Calculated properties

Calculations on Fr2AgBr4 (I4/mmm) with r2SCAN+rVV10 yield a bandwidth of hyperbolic dispersion of 0.59 eV and a mean imaginary part of the interband dielectric function from 800 to 2500 nm of 3.1.
With DFT-r2SCAN, we obtain for Hf4AlAsN2 (P-6m2) an unscreened free-carrier plasma energy ħω_p of 3.36 eV, a lowest principal unscreened plasma frequency of 2.89 eV, a lowest plasmon energy ħω_pl of 17.55 eV, a solar absorptivity of the opaque material of 44 %, a luminous transmittance T_lum for a 10 nm thin film of 21 % and a bandwidth of hyperbolic dispersion of 0.00 eV.
With r2SCAN+rVV10, we obtain for Ba₂KPaSe₅ (Immm) a convex hull distance ΔE_hull of 66 meV per atom, an atomisation energy per atom of 4.76 eV/atom, a calculated density of 4.81 g/cm3 and a formation energy E_f calculated with spin–orbit coupling (SOC) of -1.909 eV/atom.
Calculations on In₅Mg₄Zn₂ (P2/m) with DFT-r2SCAN yield a bulk modulus of 50 GPa.
With r2SCAN+rVV10 shifted to the HSE06 gap, we obtain for C₅H₄BaN₂O₅ (P1̄) a real part of the refractive index at 589 nm with the electric field 10° off the a axis of 1.60, a real part of the refractive index at 589 nm with the electric field 35° off the b axis of 1.87 and a refractive index at 589 nm at 49° to the c axis of 1.89.
With DFT-r2SCAN, we obtain for Al₃Mg₂Pd (R3̄m) a R(450 nm) of 70 %, a R(550 nm) of 65 %, a R(633 nm) of 68 % and a R(650 nm) of 68 %.
With DFT-r2SCAN, we obtain for AlAu₂Mg₃Y₃ (P6̄2m) a DOS(E_F) of 0.69 per eV per atom.
With r2SCAN+rVV10, we obtain for C₂H₄Ba₂F₂O₆S₂ (P2₁/c) an electric field gradient (EFG) V_zz at sulfur nuclei of -2.33 ×10²¹ V/m², a sulfur electric field gradient (EFG) asymmetry parameter of 0.42, a magnitude of the S quadrupole coupling constant of 3.90 MHz, a highest-frequency S NQR line of 2.01 MHz, an electric field gradient (EFG) V_zz at fluorine nuclei of -1.26 ×10²¹ V/m² and a fluorine electric field gradient (EFG) asymmetry parameter of 0.95.
Calculations on AgBiIn₃ (P2₁/m) with r2SCAN+rVV10 yield a color coordinate L* of 91, an a* coordinate in CIELAB color space of 0.00, a CIELAB yellow-blue coordinate b* of -1 and a chroma in the CIE L*a*b* colour space of 1.
With DFT-r2SCAN, we obtain for Pt₉Sc₅Si₇ (P6̄) an average volume per atom of 15.9 Å3/atom.
Calculations on CaLa₂Ni₆Pt₃ (R3̄m) with DFT-r2SCAN yield a 5d-projected electron count per Pt site in the occupied bands of 9.1 and a platinum 5d band centre (filled states only, Fermi level at zero) of -3.53 eV.
With r2SCAN+rVV10, we obtain for NbP₂S₆ (P1) a 4d-projected electron count per Nb site in the occupied bands of 3.8, a VBM-referenced center of mass of the occupied Nb 4d partial DOS of -3.36 eV, a 3p-projected electron count per P site in the occupied bands of 2.9, a 3p-projected electron count per S site in the occupied bands of 4.4 and a VBM-referenced center of mass of the occupied S 3p partial DOS of -3.36 eV.